DFT results

formula & symmetry & case & method & remark & result & lab value \\
\hline
orthorhombic Se$_{2}$TeY$_{2}$ & Immm, orthorhombic & - & PBEsol & - & Voigt–Reuss–Hill shear modulus 22.52 GPa; Young's modulus E in the Hill approximation 57.12 GPa; Poisson's ratio ν$_{H}$ in the Hill approximation 0.268; longitudinal acoustic velocity (polycrystalline average) 3.776 km/s; polycrystalline shear wave velocity 2.125 km/s; θ$_{D}$^el 224.4 K & - \\
SrZnO2 & Pnma & (100) surface, 5.8 Å film & HSE03 & doubtful: the cells may differ in a second way, such as a distortion that only some of them made, so their differences needn't come from the stated change & CBM depth below vacuum 3.13 eV & - \\
rhombohedral scandium titanium nitride Sc$_{5}$Ti$_{3}$N$_{8}$ & R$\bar{3}$m, rhombohedral & - & MACE-MPA-0 (machine-learned potential) & - & Voigt–Reuss–Hill shear modulus 165.6 GPa; Young's modulus E in the Hill approximation 399.1 GPa; elastic tensor component C$_{11}$ 447.9 GPa; elastic tensor component C$_{12}$ 113.1 GPa; elastic tensor component C$_{13}$ 113.1 GPa; elastic tensor component C$_{33}$ 454.8 GPa & - \\
tantalum gallium carbide Ta$_{4}$Ga$_{2}$C & - & thin (100)-oriented layer, thickness t ≈ 7 Å (ordered-cell indices), Zr substitution at the outermost Ta sites & HSE06 & - & calculated band gap 0.00 eV & - \\
tetragonal Cu$_{2}$LaO$_{4}$Sb$_{2}$Se$_{2}$ & I4/mmm, tetragonal & Li-for-Cu substitution, substitution level 1/8 & SOGGA & - & electronic density of states near the Fermi level (within about 0.4 eV) 0.273 states/eV per atom & - \\
tetragonal Cl$_{4}$MoO & I4, tetragonal & - & rev-vdW-DF2 & - & mean atomic volume 22.9 Å³ per atom & - \\
tetragonal vanadium tungsten silicide VW$_{4}$Si$_{3}$ & I4/mcm, tetragonal & - & PBEsol & - & elastic tensor component C$_{33}$ 434.3 GPa; elastic tensor component C$_{44}$ 134.8 GPa; Poisson's ratio ν$_{H}$ in the Hill approximation 0.280; longitudinal acoustic velocity (polycrystalline average) 5.942 km/s; polycrystalline shear wave velocity 3.284 km/s; θ$_{D}$^el 454.1 K & - \\
orthorhombic strontium copper nickel antimonide Sr$_{2}$CuNi$_{3}$Sb$_{4}$ & C222, orthorhombic & Ag-for-Ni substitution (5-fold site), substitution level 1/9 & PBEsol & - & electronic density of states near the Fermi level (within about 0.4 eV) 0.468 states/eV per atom & - \\
GaAlBAs3 & Imm2 & (100) surface, 11.3 Å film & SCAN & - & CBM depth below vacuum 4.70 eV & - \\
orthorhombic cesium rubidium palladium selenide CsRbPdSe$_{2}$(010) & Imm2, orthorhombic & t$_{film}$ = 15.2 Å & HSE06 & - & ionization energy 4.47 eV & - \\
cubic magnesium scandium nitride Mg$_{2}$Sc$_{6}$N(111) & Fm$\bar{3}$m, cubic & t$_{film}$ = 10.4 Å & r2SCAN & - & mean nearest-neighbor separation 2.426 angstrom; extent of the slab's atomic coordinates along the surface normal 7.891 angstrom; minimum interatomic distance 2.180 angstrom & - \\
monoclinic barium gold germanide Ba$_{4}$Au$_{5}$Ge$_{3}$ & Cm, monoclinic & - & MGGAC & - & electronic density of states near the Fermi level (within about 0.4 eV) 0.335 states/eV per atom & - \\
monoclinic intermetallic Ba$_{3}$CuIn(110) & C2/m, monoclinic & t$_{film}$ = 8.4 Å & r2SCAN+SOC & - & WF 2.08 eV & - \\
MoNi14Ga & P4/mmm & Co substituting for Ni (site 1 of 5), 1 in 28 & PBEsol & - & electronic density of states near the Fermi level (within about 0.4 eV) 1.311 states/eV per atom; DOS spin polarization near E$_{F}$ -35.92 %; net spin magnetic moment per cell 10.11 μB; largest atomic spin magnetic moment 1.959 μB & - \\
YPdAl5 & P4/mmm & neutral Pd vacancy, 28-atom cell, from the pure elements & HSE06 & doubtful: it includes the strain energy of another functional's geometry & E$_{form}$ 3.56 eV & - \\
orthorhombic lanthanum nickel silicide La$_{3}$NiSi$_{3}$(010) & Imm2, orthorhombic & t$_{film}$ = 10.8 Å & r2SCAN+rVV10 & - & WF 3.66 eV & - \\
cubic cesium titanium fluoride Cs$_{2}$TiF$_{6}$ & Fm$\bar{3}$m, cubic & - & HSE06 & - & calculated band gap 7.43 eV & - \\
quartz (O$_{2}$Si) & P3$_{2}$21, trigonal & Pb-for-Si substitution, substitution level 1/9 & HSE06 & - & calculated largest energy gap near the Fermi level 4.455 eV; calculated gap between the highest occupied and lowest unoccupied levels 4.455 eV & undoped O2Si (quartz, P3121): band gap = 9.0 eV (approximate) \\
tetragonal zirconium sulfide ZrS & P4/nmm, tetragonal & W-for-Zr substitution, x_W = 25% & LDA (VWN) & doubtful: the average over energy may be far from the value at the Fermi level itself, and can even change the other way & electronic density of states near the Fermi level (within about 0.4 eV) 0.677 states/eV per atom & - \\
PdTl2 & I4/mcm & Cd substituting for Pd, 1 in 8 & HSE06 & - & ΔE$_{sub}$ 1.13 eV & - \\
triclinic BGa$_{2}$InNP$_{3}$ & P1, triclinic & - & PBEsol+D3(BJ) & doubtful: it includes the strain energy of another functional's geometry & mixing energy relative to Ga$_{3}$BNP$_{3}$ and In$_{3}$BNP$_{3}$ in the Cm structure 26.86 meV atom⁻¹ & - \\
tetragonal scheelite BiO$_{4}$V & - & Re-for-vanadium substitution, substitution level 1/4 & HLE17 & - & net spin magnetic moment per cell 0.000 μB; largest atomic spin magnetic moment 0.413 μB & - \\
rhombohedral Ga$_{3}$In$_{2}$PSb$_{4}$ & R3m, rhombohedral & - & PBEsol & - & elastic tensor component C$_{44}$ 22.88 GPa; Poisson's ratio ν$_{H}$ in the Hill approximation 0.284; H$_{V}$ (empirical estimate) 3.771 GPa; longitudinal acoustic velocity (polycrystalline average) 3.902 km/s; polycrystalline shear wave velocity 2.141 km/s; θ$_{D}$^el 230.9 K & - \\
monoclinic CGe$_{3}$Sn$_{2}$ & Cm, monoclinic & neutral vacant Ge site (next to 1 C), 30-site supercell, all Δμ = 0 relative to the elemental phases & PBEsol & - & E$_{form}$ 0.32 eV & - \\